With GGA-PBEsol, we obtain for Ta₂WMo₂ intermetallic in No. 107 (-0.75% (001) biaxial strain) a volume of 16.0 Å³/atom.
With GGA-PBEsol, we obtain for ThTc2Si2 in I4/mmm (+0.8% biaxial strain in the (001) plane) a volume of 17.4 Å³/atom.